Relaxed structures from a DFT study of the reaction O-H* + SiH2(NHtBu)2 → O-SiH2(NHtBu)* + tBuNH2 (first ligand exchange) on hydroxylated monoclinic HfO2(-111), with 2.3 terminal OH and 2.3 bridging OH per nm²

They can include metastable forms, forms that only their symmetry keeps from distorting, and reference structures, such as a clean host or a free molecule. Many lattices were held, and may come from another functional. Learned potentials proposed many of the starting structures, and made any amorphous part.

A slab (8 C, 34 H, 36 Hf, 2 N, 78 O and 1 Si atoms), relaxed in r2SCAN+rVV10 with the first 45 atoms held:
159
Lattice="11.8704 0 0 -4.9449 11.0328 0 0 0 30" pbc="T T F"
H 5.751 0.775 6.004
H 0.148 4.439 6
H 6.411 8.122 6.001
O 6.536 0.742 6.556
O 0.933 4.409 6.553
O 7.196 8.091 6.554
H 7.313 2.317 6.789
H 1.708 5.995 6.787
H -3.897 9.674 6.787
O 7.827 3.063 7.194
O 2.221 6.74 7.193
O -3.384 10.418 7.194
O 10.59 0.437 7.717
O 4.985 4.115 7.717
O -0.62 7.793 7.717
O 4.18 0.523 7.891
O -1.425 4.201 7.891
O 4.84 7.878 7.891
O 1.743 1.992 8.309
Hf 9.5 2.307 8.263
O 8.008 5.67 8.308
Hf 3.895 5.984 8.263
O 2.403 9.348 8.307
Hf -1.71 9.662 8.263
Hf 6.26 0.164 8.485
O 8.253 0.694 8.528
Hf 3.756 2.563 8.468
Hf 0.655 3.841 8.484
O 2.648 4.372 8.528
Hf -1.849 6.241 8.467
Hf 6.92 7.519 8.484
O -2.957 8.05 8.527
Hf 4.416 9.918 8.467
Hf 0.508 0.409 8.787
Hf 6.774 4.087 8.787
Hf 1.168 7.764 8.787
O 5.817 2.115 9.188
O 0.213 5.793 9.187
O 6.478 9.47 9.187
O -0.555 2.245 9.378
O 5.71 5.923 9.378
O 0.105 9.6 9.378
O 8.502 3.201 9.729
O 2.897 6.879 9.728
O -2.708 10.556 9.728
O 3.698 2.77 10.436
O -1.904 6.445 10.435
O 4.359 10.124 10.436
O 6.61 0.152 10.787
O 1.01 3.828 10.788
O 7.272 7.505 10.781
O 0.205 0.297 10.939
O 6.472 3.976 10.94
O 0.867 7.654 10.939
Hf 5.484 1.983 11.301
Hf -0.111 5.655 11.294
Hf 6.15 9.333 11.292
Hf -0.268 2.28 11.54
Hf 5.996 5.957 11.543
Hf 0.39 9.637 11.546
O 4.221 0.411 11.61
O -1.381 4.091 11.611
O 4.883 7.769 11.609
O 9.623 1.683 11.675
Hf 8.511 3.493 11.75
O 4.021 5.363 11.686
O -1.587 9.037 11.677
Hf 2.904 7.175 11.75
Hf -2.701 10.847 11.752
Hf 8.358 0.119 11.985
Hf 2.763 3.791 11.996
Hf -2.851 7.472 11.982
O 8.035 5.475 12.349
O 1.765 1.794 12.354
O 2.425 9.157 12.351
O 7.236 1.95 12.509
O 1.634 5.629 12.506
O -3.979 9.3 12.506
O 4.543 2.991 12.849
O -1.058 6.683 12.842
O 5.206 10.36 12.845
O -0.287 2.537 13.572
O 5.999 6.242 13.572
O 0.378 9.904 13.58
O 8.808 3.529 13.915
O 3.194 7.221 13.916
O -2.416 10.865 13.912
O 2.419 3.658 14.094
O -3.176 7.337 14.082
O 3.084 11.019 14.085
Hf 1.458 1.677 14.499
Hf 7.738 5.363 14.494
Hf 2.126 9.047 14.503
O -0.014 5.076 14.742
O 5.593 1.397 14.776
Hf 7.58 1.939 14.79
Hf 4.473 3.218 14.845
Hf 1.983 5.616 14.794
Hf -1.114 6.891 14.807
O 6.253 8.753 14.755
Hf -3.623 9.282 14.797
Hf 5.15 10.57 14.808
O 0.238 0.091 15.009
Hf -1.261 3.474 15.034
O 6.511 3.786 14.958
Hf 4.996 7.155 15.031
O 0.897 7.458 14.991
Hf -0.613 10.828 15.05
O 9.658 1.573 15.405
O 4.054 5.268 15.371
O -1.55 8.925 15.412
O 3.233 1.633 15.542
O -2.345 5.341 15.571
O 3.92 9.025 15.573
O 0.417 2.719 16.095
O 6.681 6.382 16.105
O 1.094 10.073 16.098
H 0.936 3.471 16.49
H 7.207 7.144 16.485
H 1.614 10.823 16.488
O 1.708 5.043 16.727
O 7.969 8.662 16.729
O 7.354 1.37 16.758
H 4.972 3.003 16.843
H 8.22 1.297 17.175
H -3.092 8.623 17.247
H 2.504 4.984 17.266
H 5.877 5.078 17.671
H -0.635 10.568 17.836
H 2.957 0.685 18.098
Si 4.642 3.203 18.281
H 5.346 7.441 18.267
H 3.171 3.203 18.467
N 5.35 4.731 18.469
H 3.7 6.848 18.618
C -1.299 11.02 18.585
H 6.137 1.523 18.677
C 4.697 7.014 19.041
H -1.889 10.209 19.026
N 5.257 1.83 19.087
H 7.345 6.327 19.295
H 1.223 10.369 19.435
C 5.289 5.701 19.566
C 4.496 0.699 19.653
H 4.611 7.758 19.839
C 6.701 5.956 20.099
C 0.562 10.74 20.225
H 3.378 4.996 20.327
H 2.855 1.926 20.397
H 7.133 5.028 20.482
C 4.405 5.142 20.676
H 0.052 9.88 20.668
C 3.586 1.206 20.772
H 6.692 6.7 20.901
H 6.117 0.187 20.994
H 4.792 4.181 21.031
H 3.036 0.375 21.222
H 4.376 5.83 21.524
H 4.181 1.691 21.55

A slab (8 C, 34 H, 36 Hf, 2 N, 78 O and 1 Si atoms), relaxed in r2SCAN+rVV10 with the first 45 atoms held:
159
Lattice="11.8704 0 0 -4.9449 11.0328 0 0 0 30" pbc="T T F"
H 5.751 0.775 6.004
H 0.148 4.439 6
H 6.411 8.122 6.001
O 6.536 0.742 6.556
O 0.933 4.409 6.553
O 7.196 8.091 6.554
H 7.313 2.317 6.789
H 1.708 5.995 6.787
H -3.897 9.674 6.787
O 7.827 3.063 7.194
O 2.221 6.74 7.193
O -3.384 10.418 7.194
O 10.59 0.437 7.717
O 4.985 4.115 7.717
O -0.62 7.793 7.717
O 4.18 0.523 7.891
O -1.425 4.201 7.891
O 4.84 7.878 7.891
O 1.743 1.992 8.309
Hf 9.5 2.307 8.263
O 8.008 5.67 8.308
Hf 3.895 5.984 8.263
O 2.403 9.348 8.307
Hf -1.71 9.662 8.263
Hf 6.26 0.164 8.485
O 8.253 0.694 8.528
Hf 3.756 2.563 8.468
Hf 0.655 3.841 8.484
O 2.648 4.372 8.528
Hf -1.849 6.241 8.467
Hf 6.92 7.519 8.484
O -2.957 8.05 8.527
Hf 4.416 9.918 8.467
Hf 0.508 0.409 8.787
Hf 6.774 4.087 8.787
Hf 1.168 7.764 8.787
O 5.817 2.115 9.188
O 0.213 5.793 9.187
O 6.478 9.47 9.187
O -0.555 2.245 9.378
O 5.71 5.923 9.378
O 0.105 9.6 9.378
O 8.502 3.201 9.729
O 2.897 6.879 9.728
O -2.708 10.556 9.728
O 3.698 2.765 10.435
O -1.903 6.445 10.437
O 4.358 10.119 10.434
O 6.609 0.151 10.781
O 1.007 3.83 10.785
O 7.271 7.505 10.786
O 0.204 0.295 10.936
O 6.471 3.979 10.94
O 0.867 7.652 10.937
Hf 5.49 1.978 11.291
Hf -0.113 5.658 11.294
Hf 6.151 9.332 11.293
Hf -0.27 2.278 11.54
Hf 0.389 9.632 11.539
O 4.223 0.411 11.619
O -1.379 4.092 11.616
Hf 5.995 5.959 11.562
O 4.883 7.768 11.616
O 9.623 1.685 11.673
Hf 8.51 3.498 11.75
O 4.018 5.361 11.684
O -1.588 9.035 11.673
Hf 2.909 7.173 11.754
Hf -2.703 10.845 11.752
Hf 8.358 0.12 11.979
Hf 2.753 3.793 11.985
Hf -2.852 7.471 11.988
O 1.762 1.791 12.348
O 8.038 5.476 12.35
O 2.425 9.153 12.349
O 7.234 1.955 12.5
O 1.634 5.629 12.511
O -3.978 9.3 12.507
O 4.546 3.004 12.838
O -1.051 6.686 12.848
O 5.209 10.364 12.839
O -0.286 2.533 13.572
O 5.997 6.231 13.591
O 0.373 9.878 13.572
O 8.795 3.526 13.918
O 3.195 7.221 13.934
O -2.42 10.87 13.915
O 2.411 3.642 14.074
O -3.173 7.336 14.086
O 3.078 11.027 14.067
Hf 1.459 1.678 14.503
Hf 7.727 5.362 14.503
Hf 2.121 9.044 14.501
O 5.591 1.388 14.737
Hf 7.585 1.932 14.79
Hf 4.483 3.2 14.799
O -0.005 5.073 14.758
Hf 1.995 5.599 14.792
Hf -1.109 6.887 14.813
O 6.247 8.754 14.766
Hf -3.627 9.278 14.806
Hf 5.147 10.582 14.801
O 0.238 0.092 15.005
Hf -1.262 3.471 15.034
O 6.502 3.766 15.02
O 0.909 7.444 15.035
Hf -0.612 10.822 15.026
Hf 4.992 7.172 15.085
O 4.072 5.228 15.315
O 9.653 1.576 15.406
O -1.548 8.926 15.413
O 3.906 9.069 15.548
O 3.251 1.647 15.556
O -2.338 5.338 15.569
O 0.413 2.712 16.092
O 6.719 6.365 16.091
O 1.071 10.085 16.088
H 0.949 3.464 16.477
H 7.219 7.116 16.51
H 1.587 10.846 16.477
O 7.308 1.327 16.727
O 1.791 4.935 16.718
O 7.975 8.68 16.739
H 8.115 1.261 17.246
H 2.641 4.796 17.178
H 4.582 7.322 17.228
H -3.089 8.641 17.263
H 5.105 4.968 17.45
H 5.268 2.536 17.709
H 0.431 8.347 17.79
H 2.678 9.507 18.047
H 3.526 2.563 18.127
N 4.474 5.053 18.245
H 1.85 6.351 18.316
C 4.542 2.649 18.526
Si 4.121 6.706 18.541
N 2.476 6.954 18.843
H 6.882 4.013 18.907
C 0.388 8.182 18.87
H -0.152 7.251 19.075
C 2.555 9.406 19.128
H 4.718 1.811 19.209
C 4.739 3.988 19.235
H -0.174 9.006 19.32
C 1.799 8.114 19.455
H 2.005 10.278 19.496
H 4.932 7.412 19.564
H 3.543 9.413 19.597
C 6.18 4.09 19.744
H 2.723 4.068 20.029
H 6.347 5.048 20.245
C 3.753 4.122 20.39
H 6.405 3.287 20.453
H 3.879 5.076 20.912
C 1.731 7.923 20.973
H 3.914 3.32 21.115
H 1.183 7.01 21.219
H 2.739 7.838 21.391
H 1.233 8.77 21.453

A slab (8 C, 34 H, 36 Hf, 2 N, 78 O and 1 Si atoms), relaxed in r2SCAN+rVV10 with the first 45 atoms held:
159
Lattice="11.8704 0 0 -4.9449 11.0328 0 0 0 30" pbc="T T F"
H 5.751 0.775 6.004
H 0.148 4.439 6
H 6.411 8.122 6.001
O 6.536 0.742 6.556
O 0.933 4.409 6.553
O 7.196 8.091 6.554
H 7.313 2.317 6.789
H 1.708 5.995 6.787
H -3.897 9.674 6.787
O 7.827 3.063 7.194
O 2.221 6.74 7.193
O -3.384 10.418 7.194
O 10.59 0.437 7.717
O 4.985 4.115 7.717
O -0.62 7.793 7.717
O 4.18 0.523 7.891
O -1.425 4.201 7.891
O 4.84 7.878 7.891
O 1.743 1.992 8.309
Hf 9.5 2.307 8.263
O 8.008 5.67 8.308
Hf 3.895 5.984 8.263
O 2.403 9.348 8.307
Hf -1.71 9.662 8.263
Hf 6.26 0.164 8.485
O 8.253 0.694 8.528
Hf 3.756 2.563 8.468
Hf 0.655 3.841 8.484
O 2.648 4.372 8.528
Hf -1.849 6.241 8.467
Hf 6.92 7.519 8.484
O -2.957 8.05 8.527
Hf 4.416 9.918 8.467
Hf 0.508 0.409 8.787
Hf 6.774 4.087 8.787
Hf 1.168 7.764 8.787
O 5.817 2.115 9.188
O 0.213 5.793 9.187
O 6.478 9.47 9.187
O -0.555 2.245 9.378
O 5.71 5.923 9.378
O 0.105 9.6 9.378
O 8.502 3.201 9.729
O 2.897 6.879 9.728
O -2.708 10.556 9.728
O 3.698 2.767 10.434
O -1.905 6.444 10.436
O 4.361 10.122 10.437
O 6.612 0.15 10.784
O 1.006 3.827 10.783
O 7.27 7.51 10.788
O 0.205 0.295 10.938
O 6.471 3.979 10.939
O 0.866 7.652 10.938
Hf 5.492 1.979 11.291
Hf -0.112 5.655 11.293
Hf 6.148 9.336 11.297
Hf -0.269 2.277 11.543
Hf 0.39 9.634 11.539
O 4.223 0.411 11.609
O -1.379 4.09 11.617
Hf 5.994 5.96 11.557
O 4.881 7.77 11.616
O 9.625 1.684 11.677
Hf 8.51 3.496 11.749
O 4.018 5.361 11.681
O -1.59 9.036 11.676
Hf 2.905 7.17 11.753
Hf -2.7 10.849 11.751
Hf 8.362 0.12 11.987
Hf 2.752 3.794 11.984
Hf -2.852 7.47 11.985
O 1.765 1.792 12.349
O 8.036 5.476 12.346
O 2.425 9.151 12.351
O 7.235 1.956 12.499
O 1.632 5.625 12.504
O -3.978 9.303 12.518
O 4.544 3.001 12.835
O -1.056 6.681 12.844
O 5.213 10.361 12.853
O -0.281 2.533 13.576
O 5.996 6.235 13.585
O 0.371 9.891 13.57
O 8.797 3.532 13.914
O 3.191 7.204 13.928
O -2.409 10.879 13.916
O 8.025 -0.001 14.073
O 2.408 3.641 14.076
O -3.176 7.336 14.084
Hf 1.468 1.684 14.506
Hf 7.726 5.362 14.493
Hf 2.114 9.041 14.495
O 5.597 1.387 14.737
Hf 7.588 1.936 14.794
Hf 4.486 3.202 14.798
O -0.005 5.072 14.754
Hf 1.997 5.595 14.804
Hf -1.107 6.885 14.807
O 6.256 8.76 14.807
Hf -3.62 9.284 14.789
Hf 5.148 10.588 14.823
O 0.251 0.094 15.006
Hf -1.262 3.474 15.033
O 6.506 3.771 15.017
O 0.903 7.445 15.005
Hf -0.603 10.828 15.035
Hf 4.976 7.173 15.069
O 4.081 5.203 15.312
O 9.656 1.588 15.401
O -1.55 8.926 15.407
O 3.902 9.059 15.511
O 3.26 1.652 15.573
O -2.343 5.34 15.57
O 0.416 2.716 16.098
O 6.708 6.383 16.086
O 1.074 10.072 16.096
H 0.945 3.46 16.497
H 7.253 7.121 16.465
H 1.591 10.827 16.488
O 7.307 1.344 16.731
O 1.765 4.992 16.729
O -3.842 8.672 16.755
H 4.014 7.089 16.999
H -2.981 8.603 17.183
H 8.109 1.299 17.262
H 2.564 4.941 17.27
H 6.217 10.577 17.358
H 5.421 5.149 17.541
H 4.426 10.408 17.519
C 5.36 10.649 18.042
H 6.551 8.225 18.154
H 10.257 0.654 18.389
H 5.891 2.873 18.386
N 5.053 5.43 18.446
Si 4.543 7.058 18.426
H 7.649 4.687 18.467
N 5.689 8.289 18.698
C 5.548 9.666 19.208
C 5.5 3.221 19.349
H 3.355 7.305 19.263
H -4.174 9.925 19.284
H 4.428 3.01 19.388
C 7.261 4.996 19.444
C 5.756 4.717 19.528
H 7.458 6.066 19.563
H 3.41 9.617 19.638
C 6.837 10.016 19.954
H 5.999 2.643 20.133
H 7.808 4.453 20.221
C 4.359 9.777 20.156
H 11.75 0.01 20.33
H 4.338 10.777 20.597
H 6.981 9.336 20.798
H 4.127 5.019 20.927
C 5.205 5.191 20.869
H 5.397 6.26 21.017
H 4.436 9.048 20.967
H 5.686 4.653 21.689

A slab (8 C, 34 H, 36 Hf, 2 N, 78 O and 1 Si atoms), relaxed in r2SCAN+rVV10 with the first 45 atoms held:
159
Lattice="11.8704 0 0 -4.9449 11.0328 0 0 0 30" pbc="T T F"
H 5.751 0.775 6.004
H 0.148 4.439 6
H 6.411 8.122 6.001
O 6.536 0.742 6.556
O 0.933 4.409 6.553
O 7.196 8.091 6.554
H 7.313 2.317 6.789
H 1.708 5.995 6.787
H -3.897 9.674 6.787
O 7.827 3.063 7.194
O 2.221 6.74 7.193
O -3.384 10.418 7.194
O 10.59 0.437 7.717
O 4.985 4.115 7.717
O -0.62 7.793 7.717
O 4.18 0.523 7.891
O -1.425 4.201 7.891
O 4.84 7.878 7.891
O 1.743 1.992 8.309
Hf 9.5 2.307 8.263
O 8.008 5.67 8.308
Hf 3.895 5.984 8.263
O 2.403 9.348 8.307
Hf -1.71 9.662 8.263
Hf 6.26 0.164 8.485
O 8.253 0.694 8.528
Hf 3.756 2.563 8.468
Hf 0.655 3.841 8.484
O 2.648 4.372 8.528
Hf -1.849 6.241 8.467
Hf 6.92 7.519 8.484
O -2.957 8.05 8.527
Hf 4.416 9.918 8.467
Hf 0.508 0.409 8.787
Hf 6.774 4.087 8.787
Hf 1.168 7.764 8.787
O 5.817 2.115 9.188
O 0.213 5.793 9.187
O 6.478 9.47 9.187
O -0.555 2.245 9.378
O 5.71 5.923 9.378
O 0.105 9.6 9.378
O 8.502 3.201 9.729
O 2.897 6.879 9.728
O -2.708 10.556 9.728
O 3.7 2.766 10.437
O -1.908 6.444 10.433
O 4.361 10.122 10.435
O 6.61 0.156 10.786
O 1.006 3.827 10.785
O 7.272 7.504 10.783
O 0.206 0.298 10.937
O 6.471 3.973 10.938
O 0.865 7.655 10.938
Hf 5.488 1.98 11.297
Hf -0.115 5.657 11.291
Hf 6.153 9.334 11.294
Hf -0.27 2.278 11.541
Hf 5.997 5.955 11.543
O 4.223 0.414 11.618
O -1.382 4.089 11.612
O 4.888 7.767 11.618
Hf 0.39 9.637 11.554
O 9.621 1.683 11.675
O 4.019 5.361 11.675
Hf 2.905 7.175 11.748
O -1.586 9.038 11.68
Hf 8.51 3.494 11.75
Hf -2.698 10.848 11.754
Hf 8.358 0.116 11.983
Hf 2.755 3.797 11.987
Hf -2.853 7.472 11.985
O 8.031 5.47 12.35
O 2.433 9.156 12.341
O 1.765 1.796 12.353
O 7.232 1.95 12.518
O 1.631 5.632 12.498
O -3.971 9.306 12.502
O -1.065 6.679 12.836
O 5.21 10.364 12.84
O 4.55 3.006 12.853
O -0.289 2.531 13.573
O 5.985 6.204 13.576
O 0.39 9.901 13.582
O 8.798 3.526 13.918
O 3.194 7.21 13.91
O -2.41 10.885 13.933
O 2.419 3.67 14.076
O -3.2 7.32 14.08
O 3.091 11.016 14.082
Hf 1.459 1.687 14.5
Hf 7.734 5.362 14.506
Hf 2.124 9.038 14.493
O -0.013 5.062 14.729
O 6.258 8.747 14.729
O 5.592 1.403 14.791
Hf 7.588 1.93 14.789
Hf 4.485 3.229 14.82
Hf 1.979 5.614 14.788
Hf -1.119 6.882 14.799
Hf -3.612 9.28 14.801
Hf 5.158 10.563 14.803
O 0.238 0.096 14.997
Hf -1.264 3.471 15.035
O 6.512 3.774 15.011
Hf 5.001 7.154 15.025
O 0.898 7.446 14.989
Hf -0.612 10.837 15.069
O -1.542 8.882 15.329
O 9.65 1.572 15.413
O 4.047 5.266 15.392
O 3.246 1.698 15.538
O -2.346 5.332 15.578
O 3.929 9.016 15.566
O 0.412 2.72 16.098
O 6.678 6.398 16.102
O 1.124 10.055 16.075
H 0.929 3.476 16.49
H 7.195 7.141 16.508
H 1.653 10.798 16.465
O 1.684 5.043 16.729
O -3.899 8.755 16.742
O 7.326 1.334 16.755
H -1.231 10.58 17.052
H 8.167 1.264 17.219
H 2.483 5.025 17.265
H 5.517 3.54 17.416
H -3.164 8.821 17.364
H 3.735 3.432 17.638
H 5.598 1.051 17.975
H -0.438 8.358 17.994
H 2.144 1.043 18.143
C 4.695 3.598 18.143
Si 3.392 0.274 18.323
N 4.799 1.195 18.592
H 4.706 4.614 18.55
H 0.639 9.508 18.791
C -0.023 8.655 18.963
H 7.038 2.561 19.117
C 4.878 2.524 19.222
H -2.426 7.395 19.264
H 0.586 7.83 19.341
N -1.979 10.054 19.399
H 2.789 2.616 19.846
C 6.253 2.672 19.87
H -2.869 10.142 19.873
C -1.128 8.992 19.962
C -1.996 7.758 20.202
C 3.79 2.657 20.285
H 6.357 3.657 20.334
H 6.395 1.908 20.639
H -1.404 6.951 20.643
H 3.885 3.615 20.801
H -2.817 7.991 20.888
H 3.879 1.857 21.026
H 0.107 10.349 21.111
C -0.508 9.462 21.283
H 0.119 8.682 21.725
H -1.291 9.72 22.003

A slab (8 C, 34 H, 36 Hf, 2 N, 78 O and 1 Si atoms), relaxed in r2SCAN+rVV10 with the first 45 atoms held:
159
Lattice="11.8704 0 0 -4.9449 11.0328 0 0 0 30" pbc="T T F"
H 5.751 0.775 6.004
H 0.148 4.439 6
H 6.411 8.122 6.001
O 6.536 0.742 6.556
O 0.933 4.409 6.553
O 7.196 8.091 6.554
H 7.313 2.317 6.789
H 1.708 5.995 6.787
H -3.897 9.674 6.787
O 7.827 3.063 7.194
O 2.221 6.74 7.193
O -3.384 10.418 7.194
O 10.59 0.437 7.717
O 4.985 4.115 7.717
O -0.62 7.793 7.717
O 4.18 0.523 7.891
O -1.425 4.201 7.891
O 4.84 7.878 7.891
O 1.743 1.992 8.309
Hf 9.5 2.307 8.263
O 8.008 5.67 8.308
Hf 3.895 5.984 8.263
O 2.403 9.348 8.307
Hf -1.71 9.662 8.263
Hf 6.26 0.164 8.485
O 8.253 0.694 8.528
Hf 3.756 2.563 8.468
Hf 0.655 3.841 8.484
O 2.648 4.372 8.528
Hf -1.849 6.241 8.467
Hf 6.92 7.519 8.484
O -2.957 8.05 8.527
Hf 4.416 9.918 8.467
Hf 0.508 0.409 8.787
Hf 6.774 4.087 8.787
Hf 1.168 7.764 8.787
O 5.817 2.116 9.188
O 0.213 5.793 9.187
O 6.478 9.47 9.187
O -0.556 2.245 9.378
O 5.71 5.923 9.378
O 0.104 9.6 9.378
O 8.502 3.201 9.728
O 2.897 6.879 9.728
O -2.708 10.556 9.728
O 3.701 2.767 10.44
O -1.906 6.446 10.434
O 4.36 10.122 10.434
O 6.608 0.156 10.788
O 1.008 3.828 10.786
O 7.272 7.503 10.781
O 0.205 0.297 10.937
O 6.472 3.974 10.94
O 0.865 7.655 10.939
Hf 5.486 1.982 11.302
Hf -0.113 5.657 11.292
Hf 6.152 9.333 11.291
Hf -0.271 2.28 11.536
Hf 5.997 5.955 11.542
O 4.222 0.414 11.619
O -1.384 4.091 11.607
O 4.887 7.767 11.617
Hf 0.389 9.636 11.555
O 9.619 1.684 11.674
O 4.02 5.36 11.675
Hf 2.905 7.173 11.748
O -1.587 9.036 11.677
Hf 8.51 3.495 11.751
Hf -2.699 10.846 11.753
Hf 8.357 0.117 11.983
Hf 2.758 3.796 11.993
Hf -2.852 7.471 11.984
O 1.762 1.795 12.35
O 2.432 9.154 12.342
O 8.032 5.473 12.352
O 7.231 1.95 12.519
O 1.63 5.632 12.5
O -3.975 9.301 12.5
O -1.061 6.681 12.841
O 5.208 10.364 12.838
O 4.552 3.003 12.866
O -0.293 2.543 13.566
O 5.986 6.206 13.575
O 0.383 9.893 13.584
O 8.798 3.529 13.917
O 3.196 7.203 13.911
O -2.414 10.868 13.921
O 2.416 3.674 14.077
O -3.185 7.33 14.082
O 3.088 11.015 14.081
Hf 1.447 1.684 14.487
Hf 7.73 5.363 14.507
Hf 2.126 9.035 14.492
O -0.015 5.072 14.744
O 6.255 8.75 14.731
O 5.596 1.396 14.81
Hf 7.59 1.932 14.789
Hf 4.485 3.217 14.844
Hf 1.98 5.61 14.792
Hf -1.117 6.889 14.806
Hf -3.619 9.281 14.795
Hf 5.152 10.564 14.802
O 0.234 0.093 14.997
Hf -1.265 3.475 15.034
O 6.514 3.772 15.016
Hf 5.002 7.154 15.027
O 0.898 7.446 14.992
Hf -0.617 10.833 15.07
O 9.654 1.573 15.404
O 4.052 5.26 15.406
O -1.548 8.906 15.388
O 3.228 1.682 15.497
O -2.348 5.337 15.576
O 3.928 9.015 15.564
O 0.409 2.715 16.09
O 6.684 6.408 16.091
O 1.131 10.044 16.071
H 0.934 3.463 16.485
H 7.201 7.16 16.49
H 1.649 10.788 16.467
O 1.708 5.012 16.727
O -3.899 8.715 16.735
O 7.353 1.346 16.758
H 8.192 1.282 17.226
H 2.533 4.962 17.222
H -0.965 10.961 17.172
H -3.095 8.666 17.262
H 5.1 4.757 17.639
H 5.738 1.819 17.717
H 6.676 4.038 17.951
H 2.279 1.423 18.134
N 4.847 2.114 18.132
H -0.977 8.736 18.093
Si 3.649 0.898 18.285
C 5.743 4.354 18.427
H 1.008 10.2 18.551
H 3.033 3.918 18.944
C 5.075 3.182 19.138
H 5.975 5.161 19.129
C -1.087 8.542 19.166
H -0.527 7.63 19.399
H -2.144 8.357 19.391
C 0.893 9.993 19.619
C 3.737 3.622 19.728
N -1.368 10.943 19.688
H 1.49 9.103 19.836
H 6.93 2.315 19.855
C -0.567 9.737 19.98
H -2.304 10.858 20.069
H 1.297 10.832 20.188
C 5.982 2.678 20.264
H 3.273 2.82 20.311
H 3.886 4.473 20.397
H 5.501 1.859 20.805
H 6.203 3.481 20.974
C -0.686 9.438 21.473
H -0.113 8.545 21.737
H -1.73 9.263 21.753
H -0.311 10.28 22.061

A slab (4 C, 23 H, 36 Hf, 1 N, 78 O and 1 Si atoms), relaxed in r2SCAN+rVV10 with the first 45 atoms held:
143
Lattice="11.8704 0 0 -4.9449 11.0328 0 0 0 30" pbc="T T F"
H 5.751 0.775 6.004
H 0.148 4.439 6
H 6.411 8.122 6.001
O 6.536 0.742 6.556
O 0.933 4.409 6.553
O 7.196 8.091 6.554
H 7.313 2.317 6.789
H 1.708 5.995 6.787
H -3.897 9.674 6.787
O 7.827 3.063 7.194
O 2.221 6.74 7.193
O -3.384 10.418 7.194
O 10.59 0.437 7.717
O 4.985 4.115 7.717
O -0.62 7.793 7.717
O 4.18 0.523 7.891
O -1.425 4.201 7.891
O 4.84 7.878 7.891
O 1.743 1.992 8.309
Hf 9.5 2.307 8.263
O 8.008 5.67 8.308
Hf 3.895 5.984 8.263
O 2.403 9.348 8.307
Hf -1.71 9.662 8.263
Hf 6.26 0.164 8.485
O 8.253 0.694 8.528
Hf 3.756 2.563 8.468
Hf 0.655 3.841 8.484
O 2.648 4.372 8.528
Hf -1.849 6.241 8.467
Hf 6.92 7.519 8.484
O -2.957 8.05 8.527
Hf 4.416 9.918 8.467
Hf 0.508 0.409 8.787
Hf 6.774 4.087 8.787
Hf 1.168 7.764 8.787
O 5.817 2.115 9.188
O 0.213 5.793 9.187
O 6.478 9.47 9.187
O -0.555 2.245 9.378
O 5.71 5.923 9.378
O 0.105 9.6 9.378
O 8.502 3.201 9.729
O 2.897 6.879 9.728
O -2.708 10.556 9.728
O 3.702 2.768 10.434
O -1.906 6.447 10.433
O 4.361 10.12 10.436
O 6.611 0.151 10.79
O 1.006 3.83 10.779
O 7.273 7.508 10.787
O 0.206 0.296 10.938
O 6.47 3.973 10.936
O 0.864 7.659 10.944
Hf 5.493 1.977 11.292
Hf -0.111 5.656 11.289
Hf 6.15 9.335 11.29
Hf -0.272 2.279 11.534
Hf 5.995 5.955 11.543
O 4.221 0.415 11.601
O -1.385 4.088 11.602
O 4.887 7.768 11.616
Hf 0.386 9.642 11.588
O 9.621 1.678 11.675
Hf 8.51 3.489 11.75
O 4.02 5.364 11.675
O -1.588 9.038 11.696
Hf 2.901 7.178 11.75
Hf -2.689 10.856 11.751
Hf 8.356 0.114 11.987
Hf 2.756 3.801 11.975
Hf -2.848 7.463 11.983
O 1.766 1.803 12.336
O 8.028 5.465 12.346
O 2.428 9.155 12.354
O 7.23 1.946 12.515
O 1.63 5.634 12.495
O -3.97 9.309 12.509
O 4.553 3.002 12.843
O -1.068 6.663 12.838
O 5.212 10.352 12.845
O -0.283 2.545 13.563
O 5.985 6.211 13.578
O 0.391 9.937 13.615
O 8.798 3.521 13.915
O 3.195 7.204 13.914
O -2.402 10.916 13.937
O 2.425 3.679 14.059
O -3.21 7.308 14.078
O 3.095 11.018 14.081
Hf 1.46 1.7 14.48
Hf 7.737 5.352 14.498
Hf 2.105 9.047 14.503
O -0.004 5.057 14.736
Hf -3.609 9.294 14.726
O 5.585 1.404 14.83
Hf 7.586 1.923 14.797
Hf 4.491 3.229 14.803
Hf 1.983 5.609 14.793
Hf -1.113 6.87 14.8
O 6.269 8.749 14.774
Hf 5.154 10.565 14.806
O 0.245 0.097 14.988
Hf -1.263 3.466 15.035
O 6.51 3.772 15.009
Hf 4.995 7.154 15.027
O 0.9 7.44 14.998
O -1.529 8.889 15.211
Hf -0.634 10.849 15.186
O 9.677 1.569 15.393
O 4.057 5.26 15.411
O 3.23 1.728 15.541
O -2.347 5.322 15.571
O 3.926 9.017 15.561
O 0.416 2.709 16.096
O 6.681 6.387 16.106
O 1.129 10.055 16.109
H 0.937 3.469 16.481
H 7.208 7.098 16.52
H 1.67 10.793 16.5
O 7.404 1.296 16.733
O 1.706 4.991 16.721
O -3.67 8.842 16.732
H 2.483 0.186 17.245
H 8.243 1.25 17.202
H 2.508 4.957 17.251
H -1.329 7.921 17.544
N -1.664 10.613 17.463
H 5.387 1.397 17.573
Si -2.376 8.97 17.695
H 3.85 2.244 17.914
C 4.588 1.536 18.304
H 0.722 9.998 18.522
C 3.91 0.227 18.694
H -2.84 8.848 19.099
H 5.049 1.979 19.192
H 2.074 1.224 19.285
C -0.014 10.286 19.274
C 2.823 0.555 19.722
H -0.496 9.38 19.654
H -2.626 10.696 20.093
H 0.505 10.756 20.113
H 3.271 1.072 20.575
